DFT results

Q: What does DFT-HSE06 give for a substitutional P impurity at the Si site adjacent to a substitutional P impurity at the Si site in beta-silicon nitride in P63/m, No. 176 (total spin moment of 1 μB in the +1 charge state and 0 μB in the 0 charge state, with a metastable structure in the +1 charge state) (remark: it has rearranged away from the named sites; one charge is never the lowest (negative U))?
A: The offset ΔQ of the potential energy curve minima for charge states +1 and 0 is 2.18 amu^½ Å and the maximum ionic displacement between the +1 and 0 charge states is 0.36 angstrom.